crystal; symmetry; theory; result
LaWBO6; P21; r2SCAN meta-GGA; formation energy from the elements -2.9 eV atom⁻¹
V3O6(AsO4); P-4m2; r2SCAN+U with the gap of HSE06, with independent particles; "k (film, λ = 365 nm) 0.05; n_film(365 nm) 2.52"